## α-GaN, Mn-on-Ga substitution paired with a Ga vacancy defect, net spin 4 μB at charge +1 and 5 μB at charge 0
DD-r2SCAN + one-dimensional multiphonon theory with HSE06 coupling results
remark: the spin is unsure; from an extrapolated curve; such values missed their lab check badly, and real capture can be far faster
σp (direct multiphonon, 300 K, q = 0): 3.2e-15 cm²

## amorphous In-Ga-Zn-O (In:Ga:Zn = 2:1:1), O atom (bonded to 2 In, 1 Ga and 1 Zn; 2.96 Å from the defect) at interstitial H (charge +1; as a hydroxyl; nearest metals In at 2.6 Å, Ga at 2.6 Å, In at 2.7 Å, Ga at 2.8 Å and In at 2.8 Å)
r2SCAN results
remark: such values missed their lab check; a learned potential made the glass
nuclear quadrupole coupling constant C_Q of ¹⁷O: 2.64 MHz
quadrupole asymmetry parameter η: 0.43

## O vacancy in the vicinity of the a-InGa₃Zn₂O₈/a-Al₂O₃ interface, 0.8 Å into the amorphous InGa3Zn2O8 from interface 2, total charge 0, reaction: the O vacancy + H2 → 2 H on its cations
r2SCAN + harmonic transition-state theory results
remark: one path at one site in one model; only H's modes are counted; no tunnelling; not checked against measurements
deuterium kinetic isotope effect (kH/kD) for the backward reaction at 125 °C: 1.4
deuterium kinetic isotope effect (kH/kD) for the backward reaction at 400 °C: 1.3

## gas-phase electron-impact dissociative ionization e + CF₃CH=CF₂ → CF₂CHCF₂⁺ + F + 2e, parent molecule: 1,1,3,3,3-pentafluoropropene
PBE0-D3(BJ)//ωB97X-D3(BJ) results
thermochemical threshold at 0 K: 12.26 eV

## the gas-phase dissociative electron attachment e⁻ + MoO2MeCl → MoO2Me⁻ + Cl
CCSD(T)//ωB97X-D3(BJ) results
remark: not checked against measurements; some of this molecule's thresholds have a large triples correction; a ground state's spin is unsure
thermochemical threshold at 0 K: 2.67 eV

## ZnO [No. 186], P on O's site at the prismatic stacking fault on (11-20), with a shift of 1/2[1-101], charge -1
PBEsol on r2SCAN geometries results
remark: not checked against measurements
E_seg at the site nearest the fault plane, negative for binding: -0.234 eV

## amorphous Ga-Zn oxide (Ga:Zn = 5:1), O atom (bonded to 2 Ga and 1 Zn; 2.80 Å from the defect) at an O vacancy (charge +2; the missing O was bonded to 3 Ga and 1 Zn; nearest metals Ga at 2.1 Å, Ga at 2.3 Å, Ga at 2.8 Å, Zn at 2.9 Å and Ga at 3.1 Å)
HSE06 on r2SCAN geometries results
remark: such values missed their lab check; a learned potential made the glass; includes a lasting rearrangement of the glass
nuclear quadrupole coupling constant C_Q of ¹⁷O: 5.49 MHz

## amorphous InGaZnO₄ generated with a cooling rate of 270 K/ps, O atom (bonded to 1 In, 2 Ga and 1 Zn; 3.15 Å from the defect) at an O vacancy holding one H (charge +1; as H on metal; the missing O was bonded to 2 In and 2 Ga; nearest metals Ga at 1.9 Å, In at 2.2 Å, Ga at 2.6 Å, In at 2.8 Å and In at 3.5 Å)
r2SCAN results
remark: such values missed their lab check; a learned potential made the glass
nuclear quadrupole coupling constant C_Q of ¹⁷O: -2.57 MHz
quadrupole asymmetry parameter η: 0.71

## amorphous HfO₂ with 6.7 OH groups/nm², C atom (bonded to 2 H, C and I) of intact adsorbed EtI, coverage 0.84 per nm²
PBEsol ΔSCF on r2SCAN+rVV10 geometries results
remark: not checked against measurements; one small patch, and a learned potential made the glass
core-level C 1s binding-energy shift (relative to C bonded to 2 H, C and I in gaseous EtI): -1.42 eV

## *CH₃N(CH₂)CH₂CH₂N(CH₃)CH₃ → *CH₃N(CH₃)CH₂CH₂NCH₃ + *CH₂ on the Si-terminated (111) facet of CoSi₂
RPBE//rev-vdW-DF2 results
barrier height from the adsorbed reactant to the transition state: 0.57 eV

## gas-phase reaction BiMe2(CF3) → BiMe2 + CF3
a collision-limit estimate on PBE0-D3(BJ) results
remark: not checked against measurements
maximum possible log10 k∞ at 200 °C, k∞ in s⁻¹: -4.6
maximum possible log10 k∞ at 300 °C, k∞ in s⁻¹: -0.6
maximum possible log10 k∞ at 400 °C, k∞ in s⁻¹: 2.3

## Si replacing Ga near the amorphous SiO₂/amorphous InGaZnO₄ interface (structural model 2), 4.2 Å into the amorphous InGaZnO4 from interface 1
r2SCAN results
remark: one site in one model; shallow levels aren't counted
equilibrium charge state over the entire bandgap of amorphous InGaZnO₄: 1 e

## bare Ru(0001), surface Ru atom (bonded to H and 9 Ru; level with the adsorbate-free surface's top heavy atom) beside reacted Hf(MeCp)2Me(OMe) (split into C13H17HfO (on Ru) and CH3 (on Ru)), coverage 0.63 per nm²
r2SCAN+rVV10 results
remark: other products may be lower
bond distance R(Ru–H): 2.04 Å
minimum bond distance r_min(Ru–Ru): 2.57 Å
max. Ru-Ru bond distance: 2.78 Å

## ZrN [No. 225], W diffusion by exchange with a vacancy, on Zr's site, paired with a vacancy of Zr
HSE06 on r2SCAN geometries results
remark: not checked against measurements; a hybrid on so coarse a k-mesh is unreliable in a metal; activation energies built on it missed their lab check
migration energy for three-dimensional diffusion: 3.95 eV
E_saddle,max (solute hops) − E_min (solute–vacancy pair): 3.95 eV

## the reaction CH3CCH* → CH3CC* + H* on Ni-terminated δ-Ni2Si(100) (axes b < a < c)
harmonic transition-state theory on rev-vdW-DF2 results
remark: this method missed its lab check on barriers
log10 of the forward rate constant in s⁻¹ at 200 °C: 4.1
log10 of the forward rate constant in s⁻¹ at 300 °C: 5.7
log10 of the forward rate constant in s⁻¹ at 400 °C: 6.9
log10 kb (s⁻¹ per site, unit coverages) at 300 °C: 7.5
log10 of the reaction probability per incident gas molecule at 300 °C: 0.0

## 4H-SiC, Cl-on-C substitution, 4H polytype, hexagonal (h) C site, charge +3, no free-carrier scattering, 1e20 defects/cm³, 300 K, relaxation-time approximation
PBEsol (partly with r2SCAN force constants) + T-matrix and Boltzmann transport results
remark: the same calculation in r2SCAN missed its lab check on dopants that give free carriers; the defect's scattering is probably a little low; from a small supercell, whose images affect the defect strongly
phonon frequency at 50% thermal conductivity accumulation: 3.1 THz
phonon MFP at 50% thermal conductivity accumulation: 1400 nm